Computed values

Within HSEsol, an ultrathin sheet of CoCl2 (uniaxial ΔL/L0 = +0.5% along the in-plane direction orthogonal to a shortest lattice vector) is found to have a largest local magnetic moment (spin contribution) of 2.670 Bohr magnetons.
alpha-Zr (space group P63/mmc) was studied in DFT (PBE), where its electronic DOS in a window of about ±0.2 eV centered on the Fermi energy equals 1.014 states/eV per atom.